- V_O near the SiO2/4H-SiC interface, polar (0001) and (000-1) faces, 3.5 Å into the amorphous SiO2 from interface 1, the Si face, (0001), of 4H-SiC against SiO2, total charge 0, reaction: Si-Si + a free H atom → Si• + H-Si, or a bridge of H: HSE06 hybrid DFT (remark: one path at one site in one model; the products have a lower arrangement; not checked against measurements) reverse reaction barrier 2.09 eV
- hydroxylated (101) face of α-cristobalite SiO2 with 4.9 OH nm⁻² present as single silanols, band of the bend of OH bonded to Si and Zr (one mode per cell) at the reacting site after the step Zr-O-H* + HfCl4 → Zr-O-HfCl3* + HCl (earlier: ZrCl4 binds at O-H and loses Cl as HCl, then H2O replaces the grafted group's Cl with OH, releasing HCl (three times)), lateral cell size 1.6 nm²: DFT (PBEsol) (remark: such values missed their lab check in r2SCAN+rVV10; the product may have lower forms) harmonic wavenumber 1048 cm-1